{"compound": "Al₂Sc", "space_group": "Fd3̄m, #227", "system": "anti-site disordering, long-range order parameter 0.01, where 1 is ordered and 0 random", "method": "r2SCAN on PBEsol geometries", "remark": "the lattice partly rebuilt itself on relaxing; a cell changed shape, which a film might not allow", "approximate Sc share of the projected DOS at the Fermi level [%]": 83, "approximate Al share of the projected DOS at the Fermi level [%]": 17}
{"compound": "nickel monoaluminide", "space_group": "Pm3̄m, #221", "system": "fluorine atoms randomly occupying nickel lattice sites, 11.8 per 100 lattice sites, or 24% of the Ni sites", "method": "r2SCAN on PBEsol geometries", "remark": "the lattice partly rebuilt itself on relaxing", "approximate Ni share of the projected DOS at the Fermi level [%]": 86, "approximate Al share of the projected DOS at the Fermi level [%]": 12, "approximate F share of the projected DOS at the Fermi level [%]": 2}
{"compound": "NiSi", "space_group": "Pnma", "system": "randomly placed W atoms on Ni sites, 6.2 per 100 lattice sites, or 12% of the Ni sites", "method": "r2SCAN on PBEsol geometries", "remark": "a cell changed shape, which a film might not allow", "approximate Ni share of the projected DOS at the Fermi level [%]": 66, "approximate Si share of the projected DOS at the Fermi level [%]": 15, "approximate W share of the projected DOS at the Fermi level [%]": 19}
{"compound": "TiSi2", "space_group": "Fddd", "system": "randomly placed Mo atoms on Ti sites, 2.9 per 100 lattice sites, or 9% of the Ti sites", "method": "r2SCAN on PBEsol geometries", "approximate Ti share of the projected DOS at the Fermi level [%]": 76, "approximate Si share of the projected DOS at the Fermi level [%]": 17, "approximate Mo share of the projected DOS at the Fermi level [%]": 6}
{"compound": "Al", "space_group": "Fm-3m", "system": "randomly placed Co atoms on Al sites, 2.9 per 100 lattice sites, begun with parallel moments", "method": "DFT-PBEsol", "approximate Al share of the projected DOS at the Fermi level [%]": 73, "approximate Co share of the projected DOS at the Fermi level [%]": 27}
{"compound": "copper", "space_group": "Fm3̄m, #225", "system": "rhenium atoms randomly occupying copper lattice sites, 12.0 per 100 lattice sites", "method": "r2SCAN on PBEsol geometries", "approximate Cu share of the projected DOS at the Fermi level [%]": 59, "approximate Re share of the projected DOS at the Fermi level [%]": 41}
{"compound": "elemental ruthenium", "space_group": "P6₃/mmc, #194", "system": "arsenic atoms randomly occupying ruthenium lattice sites, 3.1 per 100 lattice sites", "method": "r2SCAN on PBEsol geometries", "approximate Ru share of the projected DOS at the Fermi level [%]": 99, "approximate As share of the projected DOS at the Fermi level [%]": 1}
{"compound": "iridium", "space_group": "Fm3̄m, #225", "system": "platinum atoms randomly occupying iridium lattice sites, 5.8 per 100 lattice sites", "method": "r2SCAN on PBEsol geometries", "approximate Ir share of the projected DOS at the Fermi level [%]": 95, "approximate Pt share of the projected DOS at the Fermi level [%]": 5}
{"compound": "CuAl2", "space_group": "I4/mcm", "system": "randomly placed Hf atoms on Al sites, 2.9 per 100 lattice sites, or 4% of the Al sites", "method": "r2SCAN on PBEsol geometries", "remark": "many defects may have changed form on relaxing", "approximate Cu share of the projected DOS at the Fermi level [%]": 49, "approximate Al share of the projected DOS at the Fermi level [%]": 38, "approximate Hf share of the projected DOS at the Fermi level [%]": 13}
{"compound": "molybdenum", "space_group": "Im3̄m, #229", "system": "vanadium atoms randomly occupying molybdenum lattice sites, 25.0 per 100 lattice sites", "method": "r2SCAN on PBEsol geometries", "approximate Mo share of the projected DOS at the Fermi level [%]": 69, "approximate V share of the projected DOS at the Fermi level [%]": 31}
{"compound": "nickel disilicide", "space_group": "Fm3̄m, #225", "system": "chlorine atoms randomly occupying silicon lattice sites, 5.8 per 100 lattice sites, or 9% of the Si sites", "method": "r2SCAN on PBEsol geometries", "remark": "many defects may have changed form on relaxing", "approximate Ni share of the projected DOS at the Fermi level [%]": 66, "approximate Si share of the projected DOS at the Fermi level [%]": 31, "approximate Cl share of the projected DOS at the Fermi level [%]": 4}
{"compound": "elemental rhodium", "space_group": "Fm3̄m, #225", "system": "ruthenium atoms randomly occupying rhodium lattice sites, 12.0 per 100 lattice sites", "method": "r2SCAN on PBEsol geometries", "approximate Rh share of the projected DOS at the Fermi level [%]": 88, "approximate Ru share of the projected DOS at the Fermi level [%]": 12}
{"compound": "Al3Sc", "space_group": "Pm-3m", "system": "randomly placed P atoms on Al sites, 12.0 per 100 lattice sites, or 16% of the Al sites", "method": "r2SCAN on PBEsol geometries", "approximate Sc share of the projected DOS at the Fermi level [%]": 59, "approximate Al share of the projected DOS at the Fermi level [%]": 30, "approximate P share of the projected DOS at the Fermi level [%]": 11}